otherwise Cl-covered Ge(001)-2×1, reaction Si2H6(g) → Si2H5* + H* (dissociative adsorption) at the two atoms of one dimer (bare Ge and bare Ge), 2.56 nm² cell / r2SCAN+rVV10 / r(Si-Ge), bond formed, in the product geometry 2.40 Å / r(H-Ge), bond formed, in the product geometry 1.53 Å
clean Si(001)-2×1, with its top layer of Ge, reaction Si2H6(g) → SiH3* + SiH3* (dissociative adsorption; the two halves go to neighbouring atoms of two dimers in one row) at whichever two nearby dimer atoms give the lowest path (bare Ge and bare Ge), 2.36 nm² cell / r2SCAN+rVV10 / product Si–Ge distance for the shorter of the two bonds formed in the reaction 2.37 Å / length of the longer of the two newly formed Si–Ge bonds in the product 2.39 Å